With r2SCAN meta-GGA, we obtain for monoclinic MgLa<sub>2</sub>TiO<sub>6</sub> (space group C2/m) a smallest first-neighbour distance of titanium of 1.954 Å and a maximum first-shell bond length around titanium of 1.962 Å.